Calculated properties

Within scalar-relativistic r²SCAN, an isolated pair of neutral Hf and Tl atoms (lowest electronic state found, positive if the Tl end is positive) is found to have a dipole moment (1.6 Å apart) of -3.65 D, a dipole moment (1.8 Å apart) of -2.02 D, a dipole moment (2 Å apart) of -1.33 D, a dipole moment (2.2 Å apart) of -1.02 D, a dipole moment (2.4 Å apart) of -0.19 D and a dipole moment (2.6 Å apart) of -0.30 D.

gaseous Os(C7H7O)(C5H5) (C7H7O has SMILES CC([O-])=C1C=CC=C1) (from the crystal with space group P21/c, 4 formula units per primitive cell, hypothetical packing copied from the Ru analogue) was studied in rev-vdW-DF2, where its dipole moment equals 3.74 D, its lowest harmonic wavenumber equals 32 cm-1 and its mean Os-C bond length equals 2.196 Å.

Within ωB97X-D3(BJ), gaseous Ga(CH3CH(CH3)O)(CH3)2 is found to have a dipole moment of 1.55 D.

gaseous [RhCl(CO)2]2 was studied in PBE0-D3(BJ), where its dipole moment equals 0.76 D.

gaseous Co(C7H10N2)2(C8H5F3NO)2 (C7H10N2 has SMILES CN(C)c1ccncc1, C8H5F3NO has SMILES [O-]C(=Cc1ccccn1)C(F)(F)F) (from the crystal with space group P-1, 1 formula unit per primitive cell) was studied in rev-vdW-DF2 (remark: a free molecule has an imaginary mode), where its dipole moment equals 0.00 D.

gaseous SiHI2NHN(CH3)2 was studied in ωB97X-D3(BJ), where its dipole moment equals 3.09 D.

Within rev-vdW-DF2, gaseous Fe(C8H13SeSi)(C5H5) (C8H13SeSi has SMILES C[Si](C)(C)[Se]c1ccc[cH-]1) (from the crystal with space group Pnma, 4 formula units per primitive cell) is found to have a dipole moment of 1.58 D, a lowest harmonic wavenumber of 18 cm-1 and a mean Fe-C bond length of 2.032 Å.

gaseous Sn(CH3)3I was studied in ωB97X-D3(BJ), where its dipole moment equals 3.16 D.

gaseous WBr4F was studied in ωB97X-D3(BJ), where its dipole moment equals 0.65 D.

Within ωB97X-D3(BJ), gaseous Rh(CH3)2Cl is found to have a dipole moment of 3.71 D.

an isolated pair of neutral Os and Tl atoms (lowest electronic state found, positive if the Tl end is positive) was studied in scalar-relativistic r²SCAN, where its dipole moment (1.6 Å apart) equals 0.28 D, its dipole moment (1.8 Å apart) equals 1.10 D, its dipole moment (2 Å apart) equals 0.17 D, its dipole moment (2.2 Å apart) equals 0.62 D and its dipole moment (2.4 Å apart) equals 0.55 D.

Within ωB97X-D3(BJ), gaseous Mo((CH3)3CNH)((CH3)3CN)(N(CH3)2)2Cl is found to have a dipole moment of 4.57 D.